compound; case; theory; remark; transition level above valence band of Si (+1/-1) [eV]; transition level below conduction band of Si (+1/-1) [eV]; transition level above valence band of amorphous SiO2 (+1/-1) [eV]; transition level below conduction band of amorphous SiO2 (+1/-1) [eV]
interstitial hydrogen near the Si(001)/SiO₂ interface (model 3); distance to interface 1 = 5.6 Å, in a-SiO₂, CN(O) = 1 at q = +1, CN(Si) = 1 at q = -1; DFT-HSE06; "one site in one model; its depth differs with its charge; this method missed its lab check"; 1.00; 0.12; 4.77; 2.70